## SrAlSiN3 (Cc)
r2SCAN results
magnetic moment per atom: 0.0 μ_B/atom

## PbBi₂Se₄ (R3̄m)
HSE06 results
calculated minimum direct band gap: 0.77 eV
measured: band gap 0.32 eV

## (100) Zr₃O₃N₂ surface (Cmcm)
r²SCAN+rVV10 results
surface formation energy: 1.4 J m⁻²

## ordered Mg₀.₂Cd₀.₈Se (I4̄)
strained cells' levels (r²SCAN, without spin-orbit coupling) results
electron deformation potential: 3.8 eV

## Hg₂CdTe₂S (I4̄m2)
r²SCAN+rVV10 results
volumetric mass density: 7.05 g cm⁻³
E_hull (compound itself excluded from the hull): 105 meV atom⁻¹
cohesive energy: 2.08 eV per atom

## Ag₂GeTe₃ (Imm2)
r²SCAN+rVV10, harmonic results
lowest wavenumber of the cell-doubling phonons calculated with r2SCAN (negative if imaginary): 16 cm-1
maximum Γ-point phonon frequency ω_max (r²SCAN, no non-analytic term correction): 230 cm-1
r2SCAN frequency of the lowest optical mode at Γ (negative values denote imaginary frequencies): 20 cm-1
mean vibrational frequency from the r²SCAN functional: 107 cm-1
phonon zero-point energy computed with the r2SCAN functional: 19.9 meV atom⁻¹
r2SCAN ratio of the top to the bottom of the first phonon gap (1 if gapless): 1.1

## Pd5Ga2Ge (Pbam)
r2SCAN results
spectral width of the hyperbolic region: 0.00 eV
chroma C*: 6
CIELAB lightness: 79
a* (redness/greenness): 1
color coordinate b*: 6
smallest principal value of ħω_p: 3.77 eV

## SrCu3Sn4O12 (Im-3)
r²SCAN+U+rVV10 results
volumetric mass density: 6.94 g cm⁻³
E_hull (compound itself excluded from the hull): 3 meV atom⁻¹